First-principles data

With transition-state theory on rev-vdW-DF2//r2SCAN+rVV10 (no better than guessing on published processes), we obtain for the initial uptake of MoCl5 after the inhibitor 1,3-diisopropylimidazol-2-ylidene (100 Pa; a layer with a one-molecule gap in each cell wherever it stays) on bare W(110) vs. amorphous Si$_3$N$_4$ (4.3 nm⁻² NH$_2$, 4.3 nm⁻² NH) (gas-phase precursor at a pressure of 10 Pa) (remark: this method missed its lab check on sticking probabilities; first steps on ideal surfaces, not a film's selectivity; one patch of a glass that a learned potential made; the slab has a lower form; this approach missed its lab check on selectivity; uptake on Si3N4 may be too high; uptake on W(110) is rough) a log10 of the uptake rate on W(110) over that on Si3N4 (250 °C) of 0.0 and a log10 of the uptake rate on W(110) over that on Si3N4 (400 °C) of 0.5.